Simulation summary

## a-InGaZnO4, O atom (neighbours Ga at 1.85 Å (which has 4 O), Zn at 1.90 Å (4 O), In at 2.26 Å (6 O), In at 2.32 Å (6 O)), sample 8, generated by quenching, no defect introduced, smeared by 1 eV, energy axis anchored to the peak position measured for ZnO
r2SCAN with a full core hole results
remark: such values missed their lab check; a learned potential made the glass
onset of the O K-edge absorption (where the cross-section reaches 0.25 Mb): 532.52 eV
centroid of the O K-edge absorption (over 528 to 548 eV): 538.63 eV
peak energy of the O K-edge absorption (1st of 4 peaks): 534.2 eV
peak energy of the O K-edge absorption (2nd of 4 peaks): 538.0 eV
peak energy of the O K-edge absorption (3rd of 4 peaks): 540.2 eV
peak energy of the O K-edge absorption (4th of 4 peaks): 544.7 eV